{"compound": "initially clean GaAs(110) after adsorption of 17.7 F atoms per nm²", "system": "1.35 nm² cell", "method": "r²SCAN+rVV10", "remark": "a rebuilt layer, which a real surface needn't reach; from a provisional projection", "avg. ICOHP (Ga–As back bonds, intact), before modification, surface Ga binding 1 added F [eV]": -4.89, "⟨ICOHP⟩ of intact Ga–As backbonds, after modification, surface Ga with 1 added F [eV]": -5.01}
{"compound": "initially clean In₀.₅Ga₀.₅As(110) after adsorption of 1.4 Cl atoms per nm²", "system": "1.46 nm² cell", "method": "r²SCAN+rVV10", "remark": "a rebuilt layer, which a real surface needn't reach; from a provisional projection; the alloy is an ordered stand-in", "avg. ICOHP (In–As back bonds, intact), before modification, surface In binding 1 added Cl [eV]": -4.63, "⟨ICOHP⟩ of intact In–As backbonds, after modification, surface In with 1 added Cl [eV]": -4.03}